First-principles data

Formula & Symmetry & Method & Result \\
\hline
Tl3MoF6 & R-3m & r2SCAN+U & N_v at 300 K 8.5e+20 cm^-3; valence-band separation E_v1 − E_v2 within the VBM spin channel 0.02 eV; depth of the opposite-spin valence-band top below the VBM 1.35 eV \\
CrGeTe3 & R-3, No. 148 & r2SCAN+rVV10 & N_v at 300 K 6.2e+19 cm^-3; valence-band separation E_v1 − E_v2 within the VBM spin channel 0.00 eV; depth of the opposite-spin valence-band top below the VBM 0.07 eV \\
PuO2Cl2 & Pnma, No. 62 & r2SCAN meta-GGA & N_v at 300 K 2.3e+20 cm^-3; valence-band separation E_v1 − E_v2 within the VBM spin channel 0.00 eV; depth of the opposite-spin valence-band top below the VBM 0.15 eV \\
Gd4ReBr4 & P4/ncc, No. 130 & r2SCAN+rVV10 & N_v at 300 K 1.8e+20 cm^-3; valence-band separation E_v1 − E_v2 within the VBM spin channel 0.00 eV; depth of the opposite-spin valence-band top below the VBM 0.28 eV \\
Am3TaO6 & P21/c & r2SCAN meta-GGA & N_v at 300 K 1.5e+21 cm^-3; valence-band separation E_v1 − E_v2 within the VBM spin channel 0.00 eV \\
K4Co(PO4)2 & C2/m, No. 12 & r2SCAN+U & N_v at 300 K 3.7e+20 cm^-3; valence-band separation E_v1 − E_v2 within the VBM spin channel 0.29 eV; depth of the opposite-spin valence-band top below the VBM 0.02 eV \\
AgPuSe2 & P-421m & r2SCAN+rVV10 & N_v at 300 K 8e+19 cm^-3; valence-band separation E_v1 − E_v2 within the VBM spin channel 0.00 eV; depth of the opposite-spin valence-band top below the VBM 0.45 eV \\
BiVSbO6 & C2/c & r2SCAN+U & N_v at 300 K 2.5e+19 cm^-3; valence-band separation E_v1 − E_v2 within the VBM spin channel 0.25 eV; depth of the opposite-spin valence-band top below the VBM 0.75 eV \\
PaMo6S8 & R-3 & r2SCAN meta-GGA & N_v at 300 K 1.3e+20 cm^-3; valence-band separation E_v1 − E_v2 within the VBM spin channel 0.21 eV; depth of the opposite-spin valence-band top below the VBM 0.22 eV \\
PuH2Cl8 & P-1, No. 2 & r2SCAN+rVV10 & N_v at 300 K 1.4e+20 cm^-3; valence-band separation E_v1 − E_v2 within the VBM spin channel 0.10 eV; depth of the opposite-spin valence-band top below the VBM 0.27 eV \\
GdCu(SeO3)2Cl & P-1, No. 2 & r2SCAN meta-GGA & N_v at 300 K 1.3e+21 cm^-3; valence-band separation E_v1 − E_v2 within the VBM spin channel 0.00 eV; depth of the opposite-spin valence-band top below the VBM 0.02 eV \\
GaMo4Te4S4 & F-43m, No. 216 & r2SCAN meta-GGA & N_v at 300 K 1.8e+20 cm^-3; valence-band separation E_v1 − E_v2 within the VBM spin channel 0.00 eV; depth of the opposite-spin valence-band top below the VBM 0.01 eV \\